Simulation summary

Q: What does r²SCAN with independent particles and HSE06's gap, at 589 nm give for holmium tantalum oxide (HoTa3O9) (No. 11) (gap: HSE06, wavelength: 589, thickness: 500) (remark: 4f levels left out)?
A: The n at 589 nm (for ħω < direct Eg) is 2.18 and the birefringence at 589 nm (if below the direct band gap) is 0.084.

Task: estimate the r²SCAN+rVV10 with independent particles and G0W0's gap, at 589 nm result for Cs2BaP2O7 (No. 14) (gap: G0W0, wavelength: 589, thickness: 500).
Answer: n at 589 nm (for ħω < direct Eg) 1.59 and birefringence at 589 nm (if below the direct band gap) 0.023